First-principles data

An As atom occupying a Se lattice site (As(Se)) in tetragonal Al2CuSe4 (I-42m) (1 out of 20) was studied in LDA, where its density of states within about 0.4 eV of the Fermi energy equals 0.410 states/eV per atom.
Within HSE12, a neutral missing Cu atom (V(Cu)) in hexagonal CuPtBa (P-6m2) (cell size N_atoms = 24) is found to have a density of states within about 0.4 eV of the Fermi energy of 0.267 states/eV per atom.
Within r²SCAN, tetragonal AgZnCuY3 (I4/mmm) is found to have a density of states within about 0.4 eV of the Fermi energy of 0.706 states/eV per atom.
I substituting for Te in Y2TeSe (P4mm) (1 in 8) was studied in r²SCAN+SOC, where its density of states within about 0.4 eV of the Fermi energy equals 0.477 states/eV per atom.
hexagonal Ga2Cu3Mg (P63/mmc) was studied in r²SCAN, where its density of states within about 0.4 eV of the Fermi energy equals 0.272 states/eV per atom.
trigonal SnAl2Sr3O9 (P-3m1) was studied in HISS (remark: doubtful: the average over energy may be far from the value at the Fermi level itself, and can even change the other way), where its density of states within about 0.4 eV of the Fermi energy equals 0.431 states/eV per atom.
Within r²SCAN, tetragonal Bi2SnLa (P4/mmm) is found to have a density of states within about 0.4 eV of the Fermi energy of 0.601 states/eV per atom.
Within r²SCAN, a neutral missing Pb atom (V(Pb)) in cubic PbLa3C (Pm-3m) (cell size N_atoms = 40) is found to have a density of states within about 0.4 eV of the Fermi energy of 0.642 states/eV per atom.
triclinic Cu3Pt5 (P1) was studied in GGA-PBEsol, where its density of states within about 0.4 eV of the Fermi energy equals 0.877 states/eV per atom.
A Sc atom occupying a Np lattice site (Sc(Np)) in monoclinic neptunium disilicide (NpSi2) (C2/c) (1 out of 8) was studied in GGA-PBEsol, where its density of states within about 0.4 eV of the Fermi energy equals 1.644 states/eV per atom, its spin polarization around the Fermi energy equals 8.92 %, its total magnetic moment per cell equals 3.762 μB and its largest local spin magnetic moment μ_spin equals 3.310 μB.
A neutral missing Nb atom (V(Nb)) in tetragonal AlNbC (P4/nmm) (cell size N_atoms = 48) was studied in optB88-vdW, where its density of states within about 0.4 eV of the Fermi energy equals 0.438 states/eV per atom.
triclinic Ba4SbAs3 (P1) was studied in vdW-DF-cx, where its density of states within about 0.4 eV of the Fermi energy equals 0.208 states/eV per atom.